Computed values

r²SCAN ΔSCF gives Pt on Al's site in alpha-Al2O3 (space group R-3c) (charge -3, atom: Pt with 3 O at 1.96 to 2.37 Å and 1 Al at 2.42 Å, part of the defect) (remark: such values missed their lab check, which had only other elements) a core-level Pt 4f binding-energy shift (relative to Pt on Al's site at charge +1) of -7.96 eV, an initial-state part of the Pt 4f shift (relative to Pt on Al's site at charge +1) of -8.25 eV and a final-state (screening) part of the Pt 4f shift (relative to Pt on Al's site at charge +1) of 0.29 eV. r²SCAN ΔSCF predicts that a Pt atom (bonded to 9 Pt at 2.70 to 2.92 Å; in the electrode's outer plane) in a stack of amorphous Al2O3 film between (111)-oriented platinum electrodes (remark: atoms' shifts narrowly missed their lab check; one small model of the interface) has a core-level Pt 4f binding-energy shift (relative to the mean line inside the electrode) of -0.44 eV. LAK ΔSCF on r²SCAN geometries gives a Pt atom (bonded to 1 Si at 2.29 Å and 9 Pt at 2.69 to 3.01 Å; 0.3 Å outside the electrode's outer plane) in a stack of amorphous SiO2 between Pt(111) electrodes (remark: atoms' shifts narrowly missed their lab check; one small model of the interface; the stack has a lower, rebuilt form) a core-level Pt 4f binding-energy shift (relative to the mean line inside the electrode) of 0.36 eV.